DFT results

chalcopyrite ZnGeAs2, Ge-on-Zn antisite (Ge_Zn) by r²SCAN with HSE06 band edges → number of singly occupied orbitals in the +2 charge state 0.00, number of singly occupied orbitals in the +1 charge state 1, number of singly occupied orbitals in the 0 charge state 0.00
ZnTi(BO3)2 [P21/c], Al on Ti's site by r²SCAN with HSE06 band edges (remark: further charges may be stable) → number of singly occupied orbitals in the 0 charge state 1, number of singly occupied orbitals in the -1 charge state 0.00
marcasite-type RuTe2 [Pnnm], Br on Te's site by r²SCAN with HSE06 band edges → number of singly occupied orbitals in the +1 charge state 0.00, number of singly occupied orbitals in the 0 charge state 1, number of singly occupied orbitals in the -1 charge state 0.00
Zn3WN4 [Pmn2_1, no. 31], W vacancy (V_W) by r²SCAN with HSE06 band edges (remark: further charges may be stable) → number of singly occupied orbitals in the +4 charge state 0.00, number of singly occupied orbitals in the +2 charge state 0.00, number of singly occupied orbitals in the 0 charge state 0.00, number of singly occupied orbitals in the -1 charge state 1, number of singly occupied orbitals in the -2 charge state 0.00, number of singly occupied orbitals in the -3 charge state 1
Na3Sn2ClF6 [R-3c, no. 167], F vacancy (V_F) by r²SCAN with HSE06 band edges → number of singly occupied orbitals in the +1 charge state 0.00, number of singly occupied orbitals in the 0 charge state 1, number of singly occupied orbitals in the -1 charge state 0.00
Li6NBr3 [Ibca], N on Br's site, site 8e at 0 0.25 0.14 by r²SCAN with HSE06 band edges (remark: further charges may be stable) → number of singly occupied orbitals in the 0 charge state 2, number of singly occupied orbitals in the -1 charge state 1, number of singly occupied orbitals in the -2 charge state 0.00
LaAsO4 [I41/a], N on O's site by r²SCAN with HSE06 band edges → number of singly occupied orbitals in the +3 charge state 0.00, number of singly occupied orbitals in the +2 charge state 1, number of singly occupied orbitals in the +1 charge state 0.00, number of singly occupied orbitals in the 0 charge state 1, number of singly occupied orbitals in the -1 charge state 0.00
K2AgSb [Cmcm, no. 63], C-for-Sb substitution (C_Sb) by r²SCAN+rVV10 with HSE06 band edges → number of singly occupied orbitals in the +1 charge state 2, number of singly occupied orbitals in the 0 charge state 1, number of singly occupied orbitals in the -1 charge state 0.00
Ga2Te3 [Cc, no. 9], Te-on-Ga antisite (Te_Ga), site 4a at 0.03 0.25 0.5 by r²SCAN+rVV10 with HSE06 band edges → number of singly occupied orbitals in the +1 charge state 0.00, number of singly occupied orbitals in the 0 charge state 1, number of singly occupied orbitals in the -1 charge state 0.00, number of singly occupied orbitals in the -2 charge state 1, number of singly occupied orbitals in the -3 charge state 0.00
LiAsF6 [R-3], As on Li's site by r²SCAN with HSE06 band edges (remark: further charges may be stable) → number of singly occupied orbitals in the +2 charge state 0.00, number of singly occupied orbitals in the 0 charge state 0.00, number of singly occupied orbitals in the -1 charge state 1, number of singly occupied orbitals in the -2 charge state 0.00
LiBO2 [I-42d], Ge on B's site by r²SCAN with HSE06 band edges (remark: further charges may be stable) → number of singly occupied orbitals in the +1 charge state 0.00, number of singly occupied orbitals in the -1 charge state 0.00, number of singly occupied orbitals in the -2 charge state 1, number of singly occupied orbitals in the -3 charge state 0.00
Cs3LiTi7O16 [P1, no. 1], O self-interstitial (O_i) by r²SCAN with HSE06 band edges → number of singly occupied orbitals in the +2 charge state 2, number of singly occupied orbitals in the +1 charge state 1, number of singly occupied orbitals in the 0 charge state 0.00, number of singly occupied orbitals in the -2 charge state 0.00
SrLaInO4 [Pca21], Mg on In's site by r²SCAN with HSE06 band edges (remark: further charges may be stable) → number of singly occupied orbitals in the 0 charge state 1, number of singly occupied orbitals in the -1 charge state 0.00
CaGa2Se4 [I422], Ga vacancy by r²SCAN+rVV10 with HSE06 band edges → number of singly occupied orbitals in the -2 charge state 1, number of singly occupied orbitals in the -3 charge state 0.00
Ca4Al2Si2O11 [C2, no. 5], Al-on-Si antisite (Al_Si) by r²SCAN with HSE06 band edges (remark: further charges may be stable) → number of singly occupied orbitals in the 0 charge state 1, number of singly occupied orbitals in the -1 charge state 0.00
Ba2Cu2Cd2S5 [C2/m], Ba vacancy by r²SCAN with HSE06 band edges (remark: further charges may be stable) → number of singly occupied orbitals in the -1 charge state 1, number of singly occupied orbitals in the -2 charge state 0.00
LiNbO3-type MgTiO3 [R3c], interstitial Ti by r²SCAN with HSE06 band edges (remark: further charges may be stable) → number of singly occupied orbitals in the +4 charge state 0.00, number of singly occupied orbitals in the +3 charge state 1, number of singly occupied orbitals in the +2 charge state 0.00
X2-Y2SiO5, N-for-O substitution (N_O), site 8f at 0.09 0.5 0.14 by r²SCAN with HSE06 band edges → number of singly occupied orbitals in the +3 charge state 2, number of singly occupied orbitals in the +2 charge state 1, number of singly occupied orbitals in the +1 charge state 0.00, number of singly occupied orbitals in the 0 charge state 1, number of singly occupied orbitals in the -1 charge state 0.00
RbYS2 [R-3m, no. 166], Mg-for-Y substitution (Mg_Y) by r²SCAN+rVV10 with HSE06 band edges → number of singly occupied orbitals in the +1 charge state 0.00, number of singly occupied orbitals in the 0 charge state 1, number of singly occupied orbitals in the -1 charge state 0.00
cubic diamond (C), substitutional N (N_C) by r²SCAN with HSE06 band edges → number of singly occupied orbitals in the +1 charge state 0.00, number of singly occupied orbitals in the 0 charge state 1, number of singly occupied orbitals in the -1 charge state 0.00
ferroelectric orthorhombic HfO2, Ag-for-Hf substitution (Ag_Hf) by r²SCAN with HSE06 band edges → number of singly occupied orbitals in the +1 charge state 0.00, number of singly occupied orbitals in the 0 charge state 1, number of singly occupied orbitals in the -2 charge state 1, number of singly occupied orbitals in the -3 charge state 0.00
MgHgZn2S4 [I-42m, no. 121], N-for-S substitution (N_S) by r²SCAN with HSE06 band edges (remark: further charges may be stable) → number of singly occupied orbitals in the +3 charge state 2, number of singly occupied orbitals in the +1 charge state 0.00, number of singly occupied orbitals in the -1 charge state 0.00
Mg2SnSiP4 [I-4, no. 82], Ni-for-Sn substitution (Ni_Sn) by r²SCAN with HSE06 band edges → number of singly occupied orbitals in the +2 charge state 0.00, number of singly occupied orbitals in the +1 charge state 1, number of singly occupied orbitals in the 0 charge state 2, number of singly occupied orbitals in the -1 charge state 3, number of singly occupied orbitals in the -2 charge state 2
hexagonal BaTiO3 [P63/mmc], interstitial Ti by r²SCAN with HSE06 band edges (remark: further charges may be stable; The perfect crystal gains by a distortion that a defect or a carrier set off in another calculation, so it is probably unstable at 0 K, and these numbers are for the undistorted form) → number of singly occupied orbitals in the +4 charge state 0.00, number of singly occupied orbitals in the +3 charge state 1